First-principles data

| Formula | Space group | Method | Result |
|---|---|---|---|
| Co3 Fe5 | No. 47 | r²SCAN | interband ε2 (0.5 eV) 20; interband ε2 (0.75 eV) 32; interband ε2 (1 eV) 30; interband ε2 (1.25 eV) 22; interband ε2 (1.5 eV) 20; interband ε2 (2 eV) 19 |
| Ag1 Ti1 V1 | No. 139 | r²SCAN | interband ε2 (3 eV) 15; interband ε2 (5 eV) 6.8 |
| SmPd2Ga | Pnma | r²SCAN | interband ε2 (0.5 eV) 63; interband ε2 (0.75 eV) 39; interband ε2 (1 eV) 34; interband ε2 (1.25 eV) 24; interband ε2 (1.5 eV) 25; interband ε2 (2 eV) 18 |
| Ga3 Ge1 Y2 | No. 25 | r²SCAN | interband ε2 (3 eV) 13; interband ε2 (5 eV) 9.6 |
| Y6PdP2Se3 | C2/m | r²SCAN | interband ε2 (0.5 eV) 47; interband ε2 (0.75 eV) 29; interband ε2 (1 eV) 23; interband ε2 (1.25 eV) 11; interband ε2 (1.5 eV) 6.3; interband ε2 (2 eV) 3.9 |
| Au6 Si3 Y2 | No. 189 | r²SCAN | interband ε2 (3 eV) 14; interband ε2 (5 eV) 7.0 |
| Sn2 Ta1 Ti5 | No. 115 | r²SCAN | interband ε2 (0.5 eV) 57; interband ε2 (0.75 eV) 45; interband ε2 (1 eV) 40; interband ε2 (1.25 eV) 32; interband ε2 (1.5 eV) 30; interband ε2 (2 eV) 22 |
| Ba1 Bi2 Pd5 | No. 71 | r²SCAN | interband ε2 (0.5 eV) 64; interband ε2 (0.75 eV) 37; interband ε2 (1 eV) 27; interband ε2 (1.25 eV) 23; interband ε2 (1.5 eV) 21; interband ε2 (2 eV) 15 |